Simulation summary

Task: estimate the r²SCAN result for the complex formed by N replacing O and Sr replacing Hf in HfO2 (Pca21, no. 29) (charge -1, at a 3-fold site of O, C1 symmetry, atom: the defect's N, with 1 O, 3 Hf and 1 Sr as neighbours).
Answer: on-site force constant (stiffest axis, with all other atoms held) 26.4 eV/Å², on-site force constant (middle axis, with all other atoms held) 19.0 eV/Å² and on-site force constant (softest axis, with all other atoms held) 6.32 eV/Å²

Task: estimate the r2SCAN+rVV10 result for the HCl/α-MoO3(010) adsorption system (10.8 molecules nm⁻², initially clean surface) (simulation cell with a 1.29 nm² cross-section parallel to the surface) (remark: a rebuilt layer, which a real surface needn't reach; the slab may be too thin).
Answer: number of broken back bonds in the cell 9

Task: estimate the HSE result for a germanium dangling bond back-bonded to three O atoms with an F atom added, near the interface of GeO2 on germanium(110) (2.0 Å deep in a-GeO2, measured from interface 2) (remark: one site in one model; the site was built around H, so may be tight; a lower structure may be missing; not checked against measurements).
Answer: binding energy (positive if bound) relative to a free F atom (charge 0 before and after) 5.01 eV, binding energy (positive if bound) relative to a free F atom (Fermi level at the VBM of Ge) 5.01 eV, binding energy (positive if bound) relative to a free F atom (Fermi level at mid-gap of Ge) 5.01 eV and binding energy (positive if bound) relative to a free F atom (Fermi level at the CBM of Ge) 4.92 eV

Task: estimate the HSE06 on r2SCAN geometries result for amorphous HfAl2O5 with one added K atom (q = +1, midgap Fermi level, mean over the most stable site in each supercell) (remark: not checked against measurements; a learned potential made the glass; the glass settled further in some cells).
Answer: solution energy (against a free K atom) -2.09 eV

Q: What does LAK on r2SCAN geometries give for a Ga atom (bonded to 4 O at 1.80 to 1.88 Å) in amorphous In-Ga mixed oxide with a molar In-to-Ga ratio of 2:1 (non-defective cell, melt-quench realization 3) (remark: such values missed their lab check; a learned potential made the glass)?
A: The quadrupole coupling C_Q of ⁷¹Ga is 22.2 MHz.

Task: estimate the rev-vdW-DF2//r2SCAN+rVV10 result for the reaction 1/2 F2(g) → F(surface) on initially bare Ag(100), after adsorbing 0.8 F per nm² (1.33 nm² cell) (remark: r2SCAN+rVV10 missed its lab check).
Answer: mean reaction energy (from zero up to this coverage) -2.66 eV

Q: What does RPBE give for Zr/Cu(100), single adatom at a close-packed step (remark: the same calculation in r2SCAN+rVV10 missed its lab check on metal adatoms; the adatom is metastable, as it's lower once it enters or rearranges the surface)?
A: The adsorption energy at the step's foot, from the free atom (negative if bound) is -4.633 eV.

Q: What does HSE06 on r2SCAN geometries give for an In atom (with a share of the trapped electrons; neighbours O at 2.17, 2.27, 2.27 and 2.40 Å; H at 1.91 Å; nearest metal Ga at 2.82 Å; 1.77 Å from the defect) at an O vacancy holding one H (charge -1; as H on metal; the missing O was bonded to 1 In, 1 Ga and 1 Zn; nearest metals In at 1.8 Å, Zn at 2.1 Å, Ga at 2.3 Å, In at 3.2 Å and In at 3.3 Å) in In-Ga-Zn oxide (amorphous, 2:3:1 metal atomic ratio) (remark: such values missed their lab check, which had only other elements; a learned potential made the glass; it may ionize in a larger cell; metals trap two of the electrons, and in HSE06 such forms are almost never as stable as charge +1; includes a lasting rearrangement of the glass)?
A: The quadrupole coupling C_Q of ¹¹⁵In is 294 MHz and the field-gradient asymmetry η is 0.34.